BiFr₃, (110)-oriented film, around 10 angstroms thick, outermost francium swapped out for lithium | HSE06 hybrid DFT (remark: doubtful) | N(E) within ~0.2 eV of E_F: 0.493 states/eV per atom